crystal  case  theory  remark  ⁷¹Ga quadrupolar coupling constant C_Q [MHz]
a-InGaZnO4 cooled at a rate of 270 × 10¹² K/s  Ga atom (bonded to 4 O; 2.64 Å from the defect) at interstitial H (charge -1; as a hydroxyl; nearest metals Ga at 2.3 Å, Ga at 2.6 Å, In at 2.9 Å, Ga at 2.9 Å and Zn at 3.0 Å)  LAK on r2SCAN geometries  such values missed their lab check; a learned potential made the glass; metals trap two of the electrons, and in HSE06 such forms are almost never as stable as charge +1; includes a lasting rearrangement of the glass  12.8